Compound  Space group  Case  Method  Remark  Result
single F atom inserted into amorphous Ti42Si8N50  -  averaged over structural models, ZPE neglected  RPBE on rescaled r²SCAN geometries  not checked against measurements; for H in metallic glasses such barriers are mostly above the measured ones; a learned potential made the glass  activation energy of permeation (per atom, from F2 gas) -1.50 eV
aqueous cleavage of the Si-Si bond of SiH2(OH)-SiH2PH2 (a cluster model of phosphorus-doped silicon) by HF2⁻  -  3 additional explicit water molecules, 1 M etchant, associative pathway, not the lowest path found  r²SCAN-D4/SMD//B3LYP-D4  this method missed its lab check  Gibbs energy barrier at 25 °C (largest rise from the reactants or any minimum reached first) 71.8 kJ/mol
α-Al2O3  R-3c  vacancy on O's site, neutral, averaged over directions  HSE06 (partly with r²SCAN force constants) + T-matrix and Boltzmann transport  the same calculation in r2SCAN missed its lab check; a lower structure may have been missed; this charge state may not be the stable one  lattice thermal conductivity at 300 K (1e17 defects/cm³) 37.3 W/(m K); lattice thermal conductivity at 300 K (1e18 defects/cm³) 37.3 W/(m K); lattice thermal conductivity at 300 K (1e19 defects/cm³) 36.9 W/(m K); lattice thermal conductivity at 300 K (1e20 defects/cm³) 33.6 W/(m K); lattice thermal conductivity at 300 K (1e21 defects/cm³) 22.4 W/(m K)
reactant complex of the gas-phase oxidative addition CoCp(CO) + H2O → CoHCp(OH)(CO)  -  on the triplet surface  PBE0-D3(BJ)//ωB97X-D3(BJ)  not checked against measurements  enthalpy at 298 K relative to the separated reactants -28.2 kJ/mol
C  Fd-3m  Ga_C, defects of charge -1, ignoring scattering from mobile carriers  r²SCAN + T-matrix and Boltzmann transport  this method missed its lab check on dopants that give free carriers  threshold defect concentration (lowering the lattice thermal conductivity at 300 K by 10%) 1.4e+18 cm⁻³; threshold defect concentration (lowering the lattice thermal conductivity at 300 K by 50%) 2.2e+19 cm⁻³
amorphous phase of In-Ga-Zn-O with 10:1:1 cation stoichiometry  -  O atom (bonded to 2 In and 1 Ga at 1.83 to 2.10 Å), non-defective cell, melt-quench realization 1  r²SCAN with semicore states  such values missed their lab check; a learned potential made the glass  quadrupole coupling C_Q of ¹⁷O 4.82 MHz
the reaction Al(C2H5)3I* → Al(C2H5)2I* + C2H5* on Al-terminated Al3Ti(110)  -  -  RPBE//rev-vdW-DF2  this method puts whole depositions too far uphill  reaction energy (each species adsorbed separately) -0.26 eV
dissociation of adsorbed acac into adsorbed CH3CCHC(CH3)O and O on Mo(110)  -  acac: acetylacetonate  r²SCAN+rVV10//rev-vdW-DF2  not checked against measurements  reaction energy (each species adsorbed separately) -1.87 eV
AuCl(CO) → Au(CO) + Cl (gas phase)  -  -  ωB97M-V//ωB97X-D3(BJ)  not checked against measurements  bond dissociation energy at 0 K 4.67 eV
HfZrO4  Pc  Y_Hf, atomically ordered alloy, global-minimum geometry for each charge state q  r2SCAN meta-GGA  not checked against measurements  lowest principal value of the elastic dipole (positive if it expands the crystal) (charge -1, Fermi level at the valence band top) 7.0 eV; middle principal value of the elastic dipole (positive if it expands the crystal) (charge -1, Fermi level at the valence band top) 10.2 eV; highest principal value of the elastic dipole (positive if it expands the crystal) (charge -1, Fermi level at the valence band top) 13.3 eV
amorphous In-Ga oxide (In:Ga = 1:1)  -  O atom (bonded to 2 In and 1 Ga at 1.82 to 2.14 Å), defect-free, quenched sample 2  r²SCAN with semicore states  such values missed their lab check; a learned potential made the glass  quadrupole coupling C_Q of ¹⁷O 5.73 MHz
otherwise Cl-terminated Ge(001)-(2×1)  -  reaction SiH3CH3(g) → SiH2CH3* + H* (dissociative adsorption) at the two atoms of one dimer (bare Ge and bare Ge), surface cell area 2.56 nm²  rev-vdW-DF2//r²SCAN+rVV10  r2SCAN+rVV10 missed its lab check on barriers  activation barrier (from the adsorbed state) 0.87 eV; transition-state energy (relative to the separated reactants) 0.05 eV; reverse barrier 1.45 eV
isolated neutral Ar–Zn diatomic system  -  lowest-energy electronic solution found, classical scattering integral over the repulsive part of the pair potential, energy as E_CM  scalar-relativistic MP2  not checked against measurements  momentum-transfer cross section (at 100 eV) 3.37 Å²; momentum-transfer cross section (at 300 eV) 1.93 Å²; momentum-transfer cross section (at 1000 eV) 1.01 Å²; momentum-transfer cross section (at 3000 eV) 0.488 Å²
aqueous reaction HF + H8O13Si8 (SMILES O[Si]12O[SiH]3O[SiH]4O[SiH]5O[SiH](O3)O[SiH](O[SiH](O5)O[SiH](O4)O1)O2) → H7FO12Si8 (SMILES F[Si]12O[SiH]3O[SiH]4O[SiH]5O[SiH](O3)O[SiH](O[SiH](O5)O[SiH](O4)O1)O2) + H2O  -  undissociated species, c = 1 mol/L, pure H2O as implicit solvent only  r²SCAN-D4/SMD//B3LYP-D4  checked against only a few measurements; the continuum hydrates HF too weakly  Gibbs energy of reaction at 25 °C -30.3 kJ/mol
a shorted capacitor of tetragonal (P4mm) PbTiO3 (001) between Cr(001) electrodes  -  17 cation planes thick, ending in TiO2, bcc Cr strained to fit the film, abrupt single-domain model  r²SCAN+rVV10  not checked against measurements  lower principal strain of the electrode to fit the film (positive if tensile) -2.8 %; higher principal strain of the electrode to fit the film (positive if tensile) -2.8 %
a-InGaZnO4 (cooling rate 270 K/ps)  -  Zn atom (bonded to 4 O at 1.90 to 2.12 Å), non-defective cell, melt-quench realization 6  LAK on r²SCAN geometries  such values missed their lab check; a learned potential made the glass; the sign means little, as η is near 1  quadrupole coupling C_Q of ⁶⁷Zn 25.0 MHz
rupture of the Si–Si bond in Si(SiH3)2(OH)-SiH3 (a cluster representing silicon) by hydrolysis in aqueous medium with H3PO4 as promoter  -  extra explicit H2O: 3, etchant: 1 mol/L, pathway: direct, no adduct  ωB97M-V/SMD//B3LYP-D4  this method missed its lab check; the change with temperature is unreliable  Gibbs energy barrier at 80 °C (largest rise from the reactants or any minimum reached first) 136.3 kJ/mol; log10 of the Eyring rate per bond in s⁻¹ (80 °C, 1 mol/L of etchant) -7.3; Gibbs energy barrier at 160 °C (largest rise from the reactants or any minimum reached first) 153.4 kJ/mol; log10 of the Eyring rate per bond in s⁻¹ (160 °C, 1 mol/L of etchant) -5.5
reaction Mo(C6H6)* → Mo* + C6H6* on Si-terminated hexagonal MoSi2(10-11)  -  -  r²SCAN+rVV10//rev-vdW-DF2  the same calculation in rev-vdW-DF2 missed its lab check; the saddle has no imaginary mode on a rigid slab; a much lower path may exist; DFT didn't follow the whole path  activation barrier from the adsorbed reactant 2.96 eV
methylated amorphous SiO2 as a model for SiOCH, with 2.8 Si–CH3 nm⁻² and 1.4 OH nm⁻²  -  reaction Ru(dmbd)(CO)3 → Ru(dmbd)(CO)2* + CO (Ru(dmbd)(CO)3 = tricarbonyl(2,3-dimethylbutadiene)ruthenium), 1.45 nm² surface unit cell, gas-phase pressure of 10 Pa  transition-state theory on optB88-vdW//r²SCAN+rVV10  not checked against measurements; one patch of a glass that a learned potential made; the slab may have a lower form  Arrhenius activation energy of desorption of the gaseous product (250 °C) 0.35 eV; log10 of the rate constant of desorption of the gaseous product in s⁻¹ (250 °C) 12.1
orthorhombic ZrO2 (Pca21, No. 29) with 6.25% of its cations replaced by Y, one (001) cation plane being filled before the adjacent one is started, and 1.56% of its O sites left vacant to balance the charge  -  mechanically free, Zr30Y2O63 cell, monodomain, long axis as 1, polarization as 3, sign of P taken from the fluorite reference  GGA-PBEsol  not checked against measurements  piezoelectric constant e33 -0.71 C/m²; piezoelectric constant e31 -0.43 C/m²; piezoelectric constant e32 -1.62 C/m²; piezoelectric constant e15 -0.05 C/m²; piezoelectric constant e24 1.02 C/m²
Ti3AlC(001)/a-HfO2/Ti3AlC(001) MIM structure  -  model's 6 O atoms bonded to three Hf and one Ti in the amorphous HfO2 in a stack  PBEsol on r²SCAN geometries  atoms' shifts narrowly missed their lab check; one small model of the interface; the stack's own moments are left out; the shift's zero is unsure by a few tenths of an eV  mean initial-state O 1s binding-energy shift (relative to the mean line 3 to 5.5 Å from the metal in the amorphous HfO2) 0.38 eV; lowest initial-state O 1s binding-energy shift (relative to the mean line 3 to 5.5 Å from the metal in the amorphous HfO2) 0.18 eV; highest initial-state O 1s binding-energy shift (relative to the mean line 3 to 5.5 Å from the metal in the amorphous HfO2) 0.64 eV
H-covered Si(111) surface, apart from the reacting sites  -  reaction B2H6(g) → BH3* + BH3(g) (dissociative adsorption) at two neighbouring top atoms (bare Si and bare Si), surface cell area 1.15 nm²  RPBE//r²SCAN+rVV10  not checked against measurements  adsorption energy before reaction (negative if bound) 0.13 eV; reaction energy (from the separated reactants to the separated products) 0.85 eV
the gas-phase dissociative electron attachment e⁻ + Hf(MeCp)2Me(OMe) → Hf(MeCp)2Me + OCH3⁻  -  -  PBE0-D3(BJ)//ωB97X-D3(BJ)  not checked against measurements  thermochemical threshold energy at 0 K 3.02 eV
Ta(110) (clean surface)  -  surface Ta atom (bonded to H and 10 Ta; level with the adsorbate-free surface's top heavy atom; one of 2 alike) beside reacted H2O (split into OH (on Ta) and H (on Ta)), surface coverage 0.81 nm⁻²  r²SCAN on r²SCAN+rVV10 geometries  other products may be lower  Bader charge of Ta (ground state) 0.07 e; Bader charge of Ta (with the core hole, counting its charge) -0.62 e